Simulation summary

Compound; Space group; Theory; Remark; Formation energy per atom [eV per atom]
Ga2Al2PAs3; P-4m2, No. 115; GGA-PBEsol; -; -0.40
ZrW2TaSi8; C222, No. 21; PET-OMat-S (machine-learned potential); -; -0.36
NiAuSn8; C222, No. 21; r²SCAN; -; 0.01
GaAlNAs; P3m1; optB88-vdW; doubtful: it includes the strain energy of another functional's geometry; -0.42
NbOS; Cmmm; GGA-PBEsol; -; -1.74
BeGeBi2; P3m1, No. 156; PBE+D3(BJ); doubtful: it includes the strain energy of another functional's geometry; 0.32
TiSiC2; Pm; GGA-PBEsol; doubtful: it includes the strain energy of another functional's geometry; -0.10
Ta3NbC4; Pmmm; vdW-DF-cx; -; -0.67